{"formula": "La8Al2Ge", "sg": "C2/m", "case": "(100) surface, 8.8 Å film", "xc": "LDA", "remark": "doubtful: it includes the strain energy of another functional's geometry", "surface formation energy [J m⁻²]": 1.1}
{"formula": "tetragonal Co2AgAl3", "sg": "P4/mmm, No. 123", "case": "(110)-oriented surface, 4.0 Å slab", "xc": "SevenNet-l3i5 (machine-learned potential)", "surface formation energy [J m⁻²]": 1.5}